With HSE06 with spin-orbit coupling where it matters, at 300 K, we obtain for Ba3Sn2P4 in P21/c a HSE06 electron DOS mass of 0.63 mₑ.

With HSE06 with spin-orbit coupling where it matters, at 300 K, we obtain for spinel zinc gallate in No. 227 a HSE06 electron DOS mass of 0.28 mₑ.